DFT results

According to HSE06+D3, W₃S₂Se₄ (P3m1, #156) has a theoretical E_g of 1.23 eV.

At the revTPSS level, NaAlSiO4 (I-4) (I-4 order with 33% unlike pairs) (remark: doubtful: it includes the strain energy of another functional's geometry) shows an energy difference ΔE with respect to the I4̄ arrangement having 100% dissimilar-atom pairs of 87.31 meV per atom.